Computed values

r²SCAN gives a neutral Sb vacancy (site 1 of 3) in ordered InP<sub>0.5</sub>Sb<sub>0.5</sub> in P3m1, trigonal (36-atom supercell, referenced to the pure elements) (remark: doubtful: it includes the strain energy of another functional's geometry) a defect formation energy of 2.27 eV. GGA-PBEsol predicts that a substitutional Co impurity at the Nb site in NbS in P3m1, trigonal (substitution level 1/18) has a substitution energy of 1.07 eV. r²SCAN gives a (001)-oriented film of SrIrIn<sub>2</sub> (thickness ≈ 8 Å, Al substituted for the outermost In) a computed band gap of 0.00 eV. GGA-PBEsol predicts that K<sub>2</sub>NaSbO<sub>4</sub> in I-4, tetragonal has a bulk modulus of 28 GPa.